Q: What does optB86b-vdW give for Ti₂Na₂As₂O (I4/mmm)?
A: The total magnetic moment per atom is 0.0 μ_B/atom.

Q: What does DFT (PBE) give for Heusler SnMnNi₂?
A: The total magnetic moment per atom is 1.0 μ_B/atom.
In experiments on it, the saturation moment per atom is 1.05 μB (L21, spontaneous magnetisation at 4.2 or 5 K).

Task: estimate the revTPSS result for rock salt manganese monoxide (remark: in its own antiferromagnetic order).
Answer: total magnetic moment per atom 0.0 μ_B/atom

Q: What does HSE06 hybrid DFT give for BiCu3O2(SeO3)2Cl (Pmmn)?
A: The total magnetic moment per atom is 0.2 μ_B/atom.